{"formula": "Zr5Ni2Pd", "sg": "P-4m2", "xc": "GAM", "density of states within about 0.2 eV of the Fermi energy [states/eV per atom]": 1.057}
{"formula": "Ti2Sr2P2OF2", "sg": "I4/mmm, tetragonal", "xc": "AM05", "density of states within about 0.2 eV of the Fermi energy [states/eV per atom]": 0.421}
{"formula": "Ag2Te2Se", "sg": "C2/m", "case": "-4.5% biaxial strain in the (001) plane", "xc": "M11-L", "density of states within about 0.2 eV of the Fermi energy [states/eV per atom]": 0.543}
{"formula": "AuNb", "sg": "P4/mmm, tetragonal", "xc": "DFT (PBEsol)", "remark": "doubtful: two programs disagree under PBEsol", "density of states within about 0.2 eV of the Fermi energy [states/eV per atom]": 0.859, "mean Fermi speed [10⁵ m/s]": 5.336}